Within DFT-PBEsol, Sb at the Σ9 (114)[1-10] symmetric tilt grain boundary in bcc Mo (one solute atom per 0.84 nm²) (remark: the same calculation in r2SCAN missed its lab check) is found to have a segregation energy from a substitutional site in bulk Mo (negative if bound) (most stable site) of -1.10 eV.